Calculated properties

Q: What does r2SCAN give for F on O's site in amorphous In-Ga-Zn oxide (In:Ga:Zn = 1:3:6) (charge +1, as a fluoride ion, with F bonded to Ga at 2.00 Å, Zn at 2.08 Å, Zn at 2.28 Å) (remark: a learned potential made the glass)?
A: The wavenumber of the highest harmonic normal mode of the defect in a frozen host is 355 1/cm and the Bader charge of that F is -0.80 e.